Nitrogen substituting for oxygen paired with zinc substituting for tin (N(O)–Zn(Sn)) in rutile tin dioxide (No. 136) was studied in HSE06 (remark: shallow levels aren't counted), where its lowest stable charge equals -2 e.
The (2 1 1) surface of Mg2N2Zn (No. 139) (top layer Mg, then N) was studied in r2SCAN, where its surface energy equals 1.0 J/m2.
An interstitial hydrogen atom (H(i)) in calcium scandate (CaSc2O4) (No. 63) (under the most favorable growth conditions for the defect) was studied in r²SCAN with HSE06 band edges, where its formation energy with Fermi level in mid gap equals 0.25 eV.
The (1 0 1) surface of chromium tetraboride (CrB4) (No. 58) (top layer B, then B and Cr) was studied in r2SCAN, where its tensile surface stress averaged over directions equals 0.2 N/m.